Simulation summary

[r2SCAN+SOC] Sr2Rh4Sn3Sb (space group P-4m2), neutral Rh vacancy (site 1 of 3), 30-atom cell: density of states N(E) averaged over approximately EF ± 0.4 eV = 0.511 states/eV per atom
[DFT-r2SCAN] orthorhombic TaWSi (space group Ima2): calculated VBM–CBM gap = 0.00 eV
[DFT-PBEsol] tetragonal IrSn₄ (space group P4/nbm): lowest zone-center optical phonon frequency (negative if imaginary) = 51.77 cm^-1
[HSEsol] tetragonal YCo₂Ge₂(100) surface (space group P4/nmm), 8.0 Å slab: calculated VBM–CBM gap = 0.00 eV
[optB88-vdW] tetragonal Sr₈AuP₅ (space group I4̄), neutral vacant Sr site (site 2 of 2), 28 atoms per supercell, pure elements as reference (remark: doubtful: it includes the strain energy of another functional's geometry): energy of formation = 3.64 eV
[DFT (LDA)] tetragonal CsCdAs(100) surface (space group P4/nmm), 11.5 Å slab: electron affinity χ = 2.71 eV
[DFT (LDA)] triclinic Sc₇BiTe₂Se₂ (space group P1), two widely spaced dopants: density of states N(E) averaged over approximately EF ± 0.4 eV = 0.927 states/eV per atom
[r2SCAN+rVV10] tetragonal CaRhGa₃(100) surface (space group I4mm), 6.3 Å slab: E_surf = 1.22 J/m2
[MS-B86bl] orthorhombic MgOsO₄(010) surface (space group Cmmm), 16.2 Å slab: E_vac − EF = 5.73 eV
[SevenNet-l3i5 (machine-learned potential)] orthorhombic ZrNb₂VN₄ (space group Pmm2), W atom occupying a Nb lattice site (site 1 of 2), 1/8 substitution: substitutional energy = 2.37 eV
[DFT-r2SCAN] Hf₂TiSe₂Te₄, neutral vacant Te site (next to 1 Hf and 2 Ti) in a sheet, 27 atoms per supercell: thickness excluding van der Waals radii = 3.735 angstrom, mean outward NN displacement Δr around the defect = 0.365 angstrom, maximum change in position of a host atom = 0.406 angstrom
[DFT-r2SCAN] rhombohedral LaCuO₃ (space group R3̄c), Na atom occupying a Cu lattice site, 1/8 substitution: substitutional energy = -0.01 eV
[DFT-HSE06] monoclinic Ca₂ZnNAs(010) surface (space group P2₁/m), 7.6 Å slab: E_surf = 0.99 J/m2
[DFT-PBEsol] Ba4Pd4LiAg3Zn4 (space group R3m): density of states N(E) averaged over approximately EF ± 0.4 eV = 0.431 states/eV per atom, mixing enthalpy with respect to R3m BaPdAgZn and R3m BaPdLiZn = -5.955 meV per atom
[DFT-HSE06] monoclinic Fe₂Pt₂PdNi(010) surface (space group Cm), 7.6 Å slab: magnetization M = 1.48 μ_B/atom
[r2SCAN+rVV10+SOC] PtGeS2Se (space group C2/m), neutral Ge-on-Se antisite, 30-atom cell, from the pure elements (remark: doubtful: it includes the strain energy of another functional's geometry): energy of formation = 1.70 eV